DFT results

DFT-PBE predicts that MgSbAsO₆ (space group P312, #149) has a lightest principal electron mass of 0.31 m_e, a heaviest principal electron mass of 0.39 m_e, an electron density-of-states effective mass of 0.32 m_e, an energy separation to the next conduction band at the CBM of 2.68 eV, a minimum interband spacing to the next-higher band over near-edge electron states of 2.58 eV and a hole effective mass in the lightest direction of 1.90 m_e.
r2SCAN+rVV10 predicts that SnCaNa₅Sb (space group R3m, #160) has a volume of 26.9 A^3/atom.
r2SCAN+rVV10 gives HgCa₂N (space group R3̄m, #166) a mass per unit volume of 5.63 g/cm^3, an E_hull (compound itself excluded from the hull) of 27 meV per atom, a cohesive energy of 3.32 eV atom⁻¹ and a density of states at the Fermi level of 0.39 per eV per atom.
DFT-r2SCAN gives HfSeS (space group P2₁/m, #11) a zero-frequency permittivity ε(0) used in polaron modelling of 26.3.
DFT-r2SCAN gives In₂Ca₃P₄ (space group Pnnm, #58) (remark: without LO-TO splitting) an ω_max(Γ) of 336 cm⁻¹.
DFT-r2SCAN gives VTi₃C₄ (space group Pm3̄m, #221) a volume of 9.8 A^3/atom.
DFT-r2SCAN gives WNbB₄ (space group P6/mmm, #191) a mass per unit volume of 9.88 g/cm^3, a cohesive energy of 6.93 eV atom⁻¹ and a density of states at the Fermi level of 0.389 per eV per atom.
r2SCAN+rVV10 gives Rh₂CsGe₂ (space group I4/mmm, #139) a mass per unit volume of 6.56 g/cm^3, an E_hull (compound itself excluded from the hull) of 36 meV per atom, a cohesive energy of 4.56 eV atom⁻¹ and a density of states at the Fermi level of 0.51 per eV per atom.
DFT-HSE06 gives Zn₂PoO₃Br₂ (space group Pccn, #56) a calculated smallest valence-to-conduction band separation at the same k-point of 4.34 eV.
DFT-r2SCAN gives In₂NiSr (space group Cmcm, #63) a calculated band gap Eg of 0.00 eV.
r2SCAN+rVV10 predicts that TlLiS (space group P4/nmm, #129) has a magnetic moment of 0.00 Bohr magnetons per atom.
DFT-r2SCAN predicts that Ni₂YGeP (space group I4mm, #107) has a smallest principal value of the phonon-limited resistivity tensor at 300 K of 11.20 μΩ·cm, a resistivity anisotropy ρ_max/ρ_min of 2.04, a phonon-limited resistivity at 77 K from the Ziman formula (r2SCAN) of 2.44 μΩ·cm, a phonon-limited temperature coefficient of resistivity α (r2SCAN, 300 K) of 0.37 % per K, a r2SCAN Drude scattering time τ at 300 K of 12.8 fs and a plasma energy ħω_p (r2SCAN) of 4.74 eV.